amorphous SiO2 with 4.1 OH per nm², band of the antisymmetric Si-O stretch of O bonded to two Si (one mode per cell) at the reacting site after the step O-H* + SiCl4 → O-SiCl3* + HCl, 1.5 nm² cell by rev-vdW-DF2 (remark: one small patch, and a learned potential made the glass; the product may have lower forms) => mean length of the stretching bonds 1.619 Å